First-principles data

Crystal  Space group  System  Method  Frequency below which heat is carried (50%) [cm-1]  Frequency below which heat is carried (90%) [cm-1]
Al2SnO4  Ama2  at 600 K  r2SCAN meta-GGA  57  394
NbS2Cl2  C2/m  at 300 K  r²SCAN+rVV10  50  110
Hf5Te4  I4/m  at 300 K  r2SCAN meta-GGA  40  106
lithium disilicate  Ccc2  at 600 K  r2SCAN meta-GGA  79  345
Sc2SnTe4  C2/m  at 300 K  r²SCAN+rVV10  34  90
SrYAgSe3  P21/m  at 600 K  r²SCAN+rVV10  31  123
MnGe(BO3)2  R-3  at 600 K  r²SCAN+U  102  283
SrTiGeO5  P21/c  at 600 K  r2SCAN meta-GGA  77  406
indium antimonate  P21/c  at 600 K  r2SCAN meta-GGA  81  207
FeAuF6  R-3  at 300 K  r²SCAN+U  48  111
LaAlTe2  Pm  at 600 K  r²SCAN+rVV10  53  108
NaCd2Zn2P3  R-3m  at 300 K  r2SCAN meta-GGA  56  119